| Formula | Space group | System | Functional | Remark | Result | experiment |
|---|---|---|---|---|---|---|
| PbFCl | - | two-dimensional (2D) nanosheet | DFT-LDA | - | me* 0.56 m_0 | - |
| CoNi6Ga | P4/mmm | - | DFT-LDA | doubtful: it includes the strain energy of another functional's geometry | ΔHf -0.1 eV/atom | - |
| rhombohedral Mn6Si | R-3m | - | HSE06 hybrid DFT | doubtful: the run may have ended in a false, metastable or unconverged electronic or spin state | atomic volume 16 Å³ per atom | - |
| monoclinic Ca2Au2Cu3 | C2/m | - | DFT (PBEsol) | - | D(E) averaged from about 0.2 eV below to about 0.2 eV above EF 0.318 states/eV per atom | - |
| tetragonal ordered Sn0.2Ge0.8Se0.2Te0.8 | I4/mmm | - | HSE06 hybrid DFT | - | calculated minimum direct band gap 0.424 eV | - |
| orthorhombic Pt2CuZn | Cmmm | - | TM | - | D(E) averaged from about 0.2 eV below to about 0.2 eV above EF 0.393 states/eV per atom; mean magnitude of the group velocity on the Fermi surface 6.605 10⁵ m/s; total-energy difference E − E_I4/mmm 4.41 meV per atom | - |
| tetragonal Ca3Re2O7 | I4/mmm | - | PET-MAD-S 1.6 (machine-learned potential) | - | Hill-averaged shear modulus GH 33.02 GPa; E_Hill 93.07 GPa; second-order elastic constant C11 282.9 GPa; second-order elastic constant C12 123.4 GPa; second-order elastic constant C13 127.0 GPa; second-order elastic constant C33 224.3 GPa | - |
| cubic Hf4IrRh3As4 | P-43m | - | rSCAN | - | calculated electronic band gap 0.5 eV | - |
| V6CrRu | Cmmm | - | r2SCAN meta-GGA | - | longest Ru–X distance (X = first-shell neighbor) 2.576 Å | - |
| tetragonal Ti4Ru2NiAl9 | P4mm | +3% uniaxial deformation along [001], cell otherwise fixed | DFT-LDA | - | D(E) averaged from about 0.4 eV below to about 0.4 eV above EF 0.726 states/eV per atom | - |
| triclinic ordered GeS0.5Se1.5 | P-1 | - | r2SCAN+D3(BJ) | - | atomic volume 23 Å³ per atom | - |
| trigonal AlSiSb | P-3m1 | - | MACE-MPA-0 (machine-learned potential) | without LO-TO splitting | highest phonon wavenumber at q = 0 (without LO–TO splitting) 369 cm^-1 | - |
| trigonal V3S2Te4 | P3m1 | - | r2SCAN+rVV10 | doubtful | ΔHf -0.6 eV/atom | - |
| monoclinic RePd6Au2 | C2/m | +1% isotropic strain within the (010) plane | PET-OMat-S (machine-learned potential) | - | total energy per atom referenced to zero strain 1.609 meV per atom; half-trace of the in-plane stress tensor (compression negative) 1.625 GPa | - |
| Fe4B3 | C2/c | - | MACE-MPA-0 (machine-learned potential) | - | Hill-averaged shear modulus GH 137.7 GPa; E_Hill 342.6 GPa; ν (Hill average) 0.244; longitudinal wave velocity of the polycrystalline aggregate 7.549 km s⁻¹; polycrystalline shear wave velocity 4.393 km s⁻¹; Debye temperature from elastic constants 710.8 K | - |
| hexagonal KNbS2 | P-6m2 | - | DFT (PBEsol) | - | min. optical phonon freq. at Γ (imag. as negative) 116.5 cm^-1; direction-averaged optical dielectric constant 10.48; long-wavelength refractive index n∞ averaged over polarisation directions 3.237 | - |
| monoclinic TaRh | P2_1/m | - | r2SCAN meta-GGA | - | calculated electronic band gap 0.0 eV | TaRh (phase not stated): band gap 0 eV (a metal, no gap) |
| triclinic C10H5ClF2P2OS | P-1 | - | r2SCAN+D3(BJ) | - | me* 4.13 m_0 | - |
| tetragonal LaCoIn5 | P4/mmm | - | PET-OMat-S (machine-learned potential) | - | atomic volume 24 Å³ per atom | - |
| orthorhombic ordered Cd0.75Mg0.25S0.5Te0.5 | Pmm2 | -1.6% isotropic strain within the (100) plane | MS2 | - | me* 0.14 m_0 | - |
| trigonal CaSnSeO6 | P312 | - | r2SCAN meta-GGA | - | compression modulus 114 GPa | - |
| Co2Ga2Ge | P-3m1 | -2% biaxial strain in the (0001) plane | r2SCAN meta-GGA | doubtful | total energy per atom referenced to zero strain 11.81 meV per atom | - |
| tetragonal Mn3CoGa4 | P4/mmm | - | PBEsol+DMFT | - | largest screened d-shell local moment in the paramagnetic phase 2.620 μ_B; maximum instantaneous local moment of a d shell 3.019 μ_B | - |
| rhombohedral Ba2BiSbO6 | - | - | HSE06 hybrid DFT | - | me* 0.35 m_0 | - |